Calculated properties

- amorphous HfO₂ sandwiched between TaN(001) electrodes with 4.8 additional O atoms/nm², Ta atom (bonded to 5 N at 1.90 to 2.42 Å; 1.9 Å from the defect's centre; in the electrode's outer plane) at an O vacancy (2.0 Å into the amorphous HfO2 from the electrode's outer plane) in a stack: r2SCAN ΔSCF (remark: atoms' shifts narrowly missed their lab check; one small model of the interface; the stack has a lower, rebuilt form; includes a wider rearrangement of the stack; atoms move off their sites) Ta 4f core-level shift (CLS) referenced to the same atom in the defect-free cell 0.16 eV